DFT results

Crystal & Space group & Case & Functional & Remark & Migration barrier (within the (001) plane) [eV] & Upper bound on the migration barrier (in all three dimensions) [eV] & Top of the highest hop in which the guest moves (above the lowest guest-vacancy pair) [eV] \\
\hline
WC & #187 & cobalt diffusion via vacancies, substitutional on the W site, paired with V_W & RPBE on r2SCAN geometries & not checked against measurements; activation energies built on it missed their lab check & 3.33 & 3.99 & 2.31 \\